* Ca₂SnTe₃ (calcium tin telluride) (space group Immm, #71), -2% uniaxial strain along [010]: r²SCAN min. optical phonon freq. at Γ (imag. as negative) 44.90 cm⁻¹, relative permittivity ε_r (electronic contribution, averaged over directions) 11.14, directionally averaged long-wavelength refractive index 3.338
* KTlGeCl₆ (space group F4̄3m, #216): mTASK calculated minimum direct band gap 3.741 eV
* Zn₂AgB (zinc silver boride) (space group R3m, #160): PET-OMat-S (machine-learned potential) ΔE_f 0.48 eV/atom
* Zr4FeNi (space group I422): AM05 density of states N(E) averaged over approximately E_F ± 0.4 eV 1.161 states/eV per atom